Computed values

* MgLaGa4 (F-43m): r²SCAN+SOC near-Fermi-level density of states (DOS, window half-width ≈ 0.4 eV) 0.646 states/eV per atom
* scandium antimonide (P63/mmc): mBEEF near-Fermi-level density of states (DOS, window half-width ≈ 0.4 eV) 0.201 states/eV per atom
* V2MnAl (P42/mmc): vdW-DF-cx near-Fermi-level density of states (DOS, window half-width ≈ 0.4 eV) 0.821 states/eV per atom
* ordered Ba0.25Sr0.75InAs0.5P0.5 (I4mm), superlattice, 1/1 stacking: LAK near-Fermi-level density of states (DOS, window half-width ≈ 0.4 eV) 0.248 states/eV per atom